Q: What does r2SCAN meta-GGA give for an O atom (bonded to 2 In and 1 Zn; 3.79 Å from the defect) at an O vacancy holding two H (charge 0; as two H on metals; the missing O was bonded to 2 In, 1 Ga and 1 Zn; nearest metals In at 2.0 Å, Ga at 2.3 Å, Zn at 2.6 Å, In at 2.6 Å and Zn at 3.5 Å) in amorphous InGaZnO4 of low density (4.75 g/cm³) (remark: not checked against measurements; a learned potential made the glass; includes a lasting rearrangement of the glass; with the core hole its sign may differ)?
A: The initial-state O 1s core-level shift (CLS) from the mean O binding energy in the defect-free film is 0.25 eV and the initial-state ΔBE(O 1s) vs. the same atom without the defect is 0.39 eV.